DFT results

Experiment gives bulk GeO2 (rutile, P42/mnm) a band gap of 4.68 eV.
Task: estimate the HSE06@PBE result for the (001) face of tetragonal germanium(IV) oxide (5.8 Å thick layer).
Answer: calculated energy band gap 3.89 eV

Q: What does rSCAN give for the (11-20) face of trigonal SrGaSiH in P3m1, No. 156 (4.2 Å thick layer)?
A: The calculated lowest direct band-gap energy E_dir is 1.252 eV.